Simulation summary

Within r2SCAN meta-GGA, LiSmEu₂O₄ (Pnma, no. 62) is found to have a first moment of the normalized phonon density of states of 270 cm-1, a Θ_D from the first moment of the phonon DOS of 518 K, a largest phonon DOS gap of 83 cm-1, a zero-point energy of 50.2 meV/atom and a constant-volume specific heat capacity at 298 K of 0.322 J/g·K.